Crystal, Symmetry, Case, Functional, Surface energy per unit area [J/m²]
B6P, R-3m, "(10-11) facet, thickness t = 9.5 Å", PET-OMat-S (machine-learned potential), 3.16